Simulation summary

Calculations on tetragonal GaAg3Sr2Ge4 (space group P-4m2) with r²SCAN yield a resistivity × MFP, worst axis of 68.1 ×10⁻¹⁶ Ω m². Calculations on triclinic C19H16ClNO (space group P-1) with r2SCAN+SOC yield a SOC-induced valence-band spin splitting of 0.00 meV, a spin-splitting coefficient α_VB of 0.00 eV Å, a conduction-band spin splitting Δ_c of 0.00 meV and a conduction-band spin-splitting coefficient α of 0.00 eV Å. Calculations on rhombohedral Cu4CaP2 (space group R-3m) with HSE06 yield a computed VBM–CBM gap of 0.00 eV. Calculations on hexagonal Ru19Ce5P12 (space group P-62m) with r²SCAN yield a heat of formation of -0.95 eV per atom. With r²SCAN, we obtain for KS2AtO8 (space group C2/m) a non-SOC r2SCAN band gap of 2.97 eV. With r²SCAN, we obtain for rhombohedral AgYbO2 (space group R-3m) a largest on-site spin moment (sphere-integrated) of 0.90 Bohr magnetons. Calculations on trigonal Zn2LaP2 (space group P-3m1) with r²SCAN yield a heat of formation of -0.85 eV per atom. With r2SCAN+U+rVV10, we obtain for trigonal NiCu2RbCl8 (space group P-3) an on-site magnetic moment m_Cu of 0.59 Bohr magnetons and an on-site magnetic moment m_Ni of -1.53 Bohr magnetons. With r²SCAN, we obtain for orthorhombic RhNi4Fe (space group Amm2) (remark: metallic, and in good metals electrons carry most of the heat) a K/G of 2.56, a longitudinal wave speed c_L of 5.92 km/s, a shear sound velocity of 3.00 km/s, an average speed of sound of 3.36 km/s, a characteristic Debye temperature Θ of 445 K and a lower limit of lattice thermal conductivity of 1.3 W/(m·K). Calculations on orthorhombic Cu5CaP2 (space group Immm) with r²SCAN yield a C44 of 25.2 GPa, a C55 of 55.5 GPa and a C66 of 57.2 GPa. With r2SCAN+rVV10, we obtain for HgN2F2 (space group C2/m) a principal EFG component V_zz at the N site of -11.3 ×10²¹ V/m², a N-site field-gradient asymmetry parameter of 0.01, a N NQCC (absolute value) of 5.58 MHz, a highest NQR transition frequency for N of 4.21 MHz, a principal EFG component V_zz at the F site of -4.86 ×10²¹ V/m² and a F-site field-gradient asymmetry parameter of 0.07. With r2SCAN+rVV10, we obtain for monoclinic PaPdCsTe3 (space group P21/m) an absolute value of the spin moment μ_S at the Pa site (SOC included) of 0.14 Bohr magnetons and a total spin magnetic moment with spin-orbit coupling of 0.10 μB per formula unit. Calculations on triclinic WVO4 (space group P-1) with r2SCAN+U yield a heat of formation of -2.30 eV per atom. With HSE06, we obtain for Lu6Ge4O17 (space group P2/c) a computed minimum vertical gap between the valence and conduction bands of 5.38 eV, a computed energy gap including spin-orbit interaction of 5.36 eV and a computed direct band gap with SOC of 5.36 eV. With r²SCAN, we obtain for monoclinic palladium diselenide (PdSe2) (space group C2/m) a real part of the dielectric constant at a wavelength of 633 nm of -1.8 and an optical dielectric constant (imaginary part, 633 nm) of 18. Calculations on orthorhombic Rh2Sr3 (space group Cmmm) with r²SCAN yield a computed VBM–CBM gap of 0.00 eV.